DFT results

Compound & System & Theory & Remark & Result \\
\hline
diamond cubic silicon & pair made of a Li interstitial defect and substitutional In, most stable configuration of each charge state & HSE & - & ΔE^f (q = 0, hydrostatic, ΔV/V$_{0}$ = -1.5%) 155 meV; ΔE^f (q = 0, hydrostatic, ΔV/V$_{0}$ = +1.5%) -152 meV; strain-induced change in formation energy of the defect in charge state 0, most favourable orientation, (001) biaxial strain of -2% 260 meV; strain-induced change in formation energy of the defect in charge state 0, most favourable orientation, (001) biaxial strain of +2% -255 meV; ΔE$_{form}$ (-1% strain, uniaxial stress ∥ [110], q = 0, most stable orientation) 51 meV; ΔE$_{form}$ (+1% strain, uniaxial stress ∥ [110], q = 0, most stable orientation) -69 meV \\
bixbyite yttria & pair made of an O self-interstitial and an O self-interstitial, most stable configuration of each charge state & HSE & not checked against measurements & formation enthalpy change ΔH$_{f}$ of the defect (q = -2, E$_{F}$ = E$_{VBM}$) at -1.5% hydrostatic volumetric strain 260 meV; formation enthalpy change ΔH$_{f}$ of the defect (q = -2, E$_{F}$ = E$_{VBM}$) at +1.5% hydrostatic volumetric strain -253 meV; change in defect formation energy at -2% biaxial strain in the (001) plane, most favorable orientation, charge state -2, Fermi level at the VBM 256 meV; change in defect formation energy at +2% biaxial strain in the (001) plane, most favorable orientation, charge state -2, Fermi level at the VBM -495 meV; formation enthalpy change of the defect in charge state -2 with uniaxial loading along [110] to -1% strain, preferred orientation, Fermi energy at the valence-band edge 26 meV; formation enthalpy change of the defect in charge state -2 with uniaxial loading along [110] to +1% strain, preferred orientation, Fermi energy at the valence-band edge -145 meV \\
β-gallium(III) oxide & O-site P, most stable configuration of each charge state & HSE & not checked against measurements & formation enthalpy change ΔH$_{f}$ of the defect (q = +1, E$_{F}$ = E$_{VBM}$) at -1.5% hydrostatic volumetric strain 269 meV; formation enthalpy change ΔH$_{f}$ of the defect (q = +1, E$_{F}$ = E$_{VBM}$) at +1.5% hydrostatic volumetric strain -269 meV; change in defect formation energy at -2% biaxial strain in the (001) plane for charge state +1, with the Fermi level at the VBM 769 meV; change in defect formation energy at +2% biaxial strain in the (001) plane for charge state +1, with the Fermi level at the VBM -718 meV; formation energy change ΔE$_{form}$ at the VBM for defect charge +1 (uniaxial stress ∥ [100], -1% strain) 129 meV; formation energy change ΔE$_{form}$ at the VBM for defect charge +1 (uniaxial stress ∥ [100], +1% strain) -126 meV \\
germanium-I & substitutional Co, most stable configuration of each charge state & HSE & - & formation enthalpy change ΔH$_{f}$ of the defect (q = -2, E$_{F}$ = E$_{VBM}$) at -1.5% hydrostatic volumetric strain 6 meV; formation enthalpy change ΔH$_{f}$ of the defect (q = -2, E$_{F}$ = E$_{VBM}$) at +1.5% hydrostatic volumetric strain -10 meV; change in defect formation energy at -2% biaxial strain in the (001) plane, most favorable orientation, charge state -2, Fermi level at the VBM -211 meV; change in defect formation energy at +2% biaxial strain in the (001) plane, most favorable orientation, charge state -2, Fermi level at the VBM -388 meV; formation enthalpy change of the defect in charge state -2 with uniaxial loading along [110] to -1% strain, preferred orientation, Fermi energy at the valence-band edge -136 meV; formation enthalpy change of the defect in charge state -2 with uniaxial loading along [110] to +1% strain, preferred orientation, Fermi energy at the valence-band edge -93 meV \\